Calculated properties

Crystal	Space group	Method	Result
Sc3ZrAu4	R-3m	r2SCAN	real part of the dielectric function at 633 nm -3.5; imaginary dielectric function ε_2(633 nm) 6.7
Ca2YPt3	Cmmm	r2SCAN	plasma frequency 5.30 eV; root-mean-square Fermi velocity 7.89 ×10⁵ m/s; ρ_0 × λ 14.5 ×10⁻¹⁶ Ω m²; lowest plasma frequency ω_p 5.20 eV; maximum Drude plasma frequency 5.36 eV; electrical resistivity times electron mean free path (ρ·λ) for transport along the best axis 13.8 ×10⁻¹⁶ Ω m²